compound; space group; system; functional; remark; result; expt.
As4B2Ga3Sb; Cm, No. 8; -; PET-MAD-S 1.6 (machine-learned potential); without LO-TO splitting; ω_max(Γ) 584 cm-1; -
CdMgTe4Zn2; P-42m, No. 111; -; SevenNet-0 (machine-learned potential); -; "arithmetic mean of the Voigt and Reuss shear moduli 12.12 GPa; Young's modulus E in the Hill approximation 32.85 GPa; single-crystal elastic constant C11 47.71 GPa; single-crystal elastic constant C12 32.34 GPa; single-crystal elastic constant C13 32.70 GPa; single-crystal elastic constant C33 48.81 GPa"; -
Cs2CaCd2Se4; C2/m; -1% biaxial strain in the (010) plane; r2SCAN meta-GGA; -; static k value 10.2; -
As3SbSn2Zn2; C2, No. 5; -; BEEF-vdW; -; mean atomic volume 28.5 A^3/atom; -
Ba2OsBiO6; R-3; -; DFT (PBEsol); not the ground state; "single-crystal elastic constant C11 176.0 GPa; single-crystal elastic constant C12 144.2 GPa; single-crystal elastic constant C13 105.0 GPa; single-crystal elastic constant C33 181.7 GPa; maximum local spin moment 1.501 μ_B"; -
BCu2InSe2Te2; P1, No. 1; -; HSE06 hybrid DFT; without LO-TO splitting; ω_max(Γ) 545 cm-1; -
CGe4SiSn2; Fmm2, No. 42; +2.4% axial strain along [001] at fixed cross-section; GFN1-xTB (tight binding); -; "E_strained − E_unstrained 4.259 meV per atom; uniaxial stress σ (positive in tension) 2.525 GPa"; -
alpha-Pt2Si; -; -; r2SCAN meta-GGA; without LO-TO splitting; ω_max(Γ) 333 cm-1; -
B2 AlPd; -; +1.12% shear deformation between [110] and [001]; HSEsol; without LO-TO splitting; ω_max(Γ) 246 cm-1; -
MgRh2Ta; P4/mmm, No. 123; -; DFT (PBEsol); -; softest optical mode frequency at q = 0 (negative if unstable) 109.1 cm-1; -
Ba2LaN2Nd; P4mm, No. 99; -; HSE06 hybrid DFT; -; "electronic DOS in a window of about ±0.4 eV centered on the Fermi energy 0.666 states/eV per atom; spin polarization near the Fermi level 38.50 %; maximum local spin moment 2.829 μ_B"; -
CCuN2; Cmcm, No. 63; at the lattice parameters of NiCN2; HSE06 hybrid DFT; doubtful: the cells may be in different spin or electronic states, so their differences needn't come from the stated change; computed E_g 0.00 eV; -
EuGe2-type BaSi2; -; biaxial ε_∥ = -1.5%, (0001) plane; r2SCAN meta-GGA; -; "phonon-limited basal-plane resistivity at 300 K 27.41 μΩ-cm; phonon-induced electrical resistivity in the c direction at 300 K 43.34 μΩ-cm; e-ph coupling constant 0.329; 300 K electron mean free path 9.559 nm"; -
KAuC2; P42/mmc; +1.2% biaxial strain in the (001) plane; r2SCAN+rVV10; -; "E_strained − E_unstrained 4.918 meV per atom; average in-plane stress (tensile positive) 2.717 GPa"; -
marcasite FeS2; Pnnm, No. 58; -; DFT (PBEsol); -; "softest optical mode frequency at q = 0 (negative if unstable) 209.0 cm-1; isotropic average of the lattice thermal conductivity tensor at 300 K 68.53 W m⁻¹ K⁻¹; lattice thermal conductivity (κ_xx + κ_yy + κ_zz)/3 at 300 K with one isotope per element 74.68 W m⁻¹ K⁻¹"; FeS2 (pyrite, Pa-3): thermal conductivity 38.9 W/(m K) (single crystal, 295 K)
IrNaS2; R3m, No. 160; -; r2SCAN meta-GGA; -; "softest optical mode frequency at q = 0 (negative if unstable) 112.0 cm-1; average ε_∞ 8.482; long-wavelength index of refraction (isotropic average) 2.912"; -